{"compound": "Ca4In3Ge", "space_group": "#25", "method": "r2SCAN meta-GGA", "Im ε_inter at ħω = 0.5 eV": 9.6, "Im ε_inter at ħω = 0.75 eV": 8.8, "Im ε_inter at ħω = 1 eV": 10, "Im ε_inter at ħω = 1.25 eV": 11, "Im ε_inter at ħω = 1.5 eV": 21, "Im ε_inter at ħω = 2 eV": 19}
{"compound": "La2SiO4Te", "space_group": "#57", "method": "r2SCAN meta-GGA", "shear modulus G [GPa]": 47.9, "Young modulus [GPa]": 125, "Poisson's ratio σ": 0.31, "mass density [g/cc]": 6.12, "K [GPa]": 108, "universal anisotropy index (5G_V/GR + KV/KR − 6)": 0.16}
{"compound": "K2UI4Br2", "space_group": "#12", "method": "r2SCAN+U", "abs(m_spin) on U (SOC) [μB]": 1.88}
{"compound": "clinopyroxene CaMnSi2O6", "method": "HSE06 hybrid DFT", "computed E_gap [eV]": 4.63}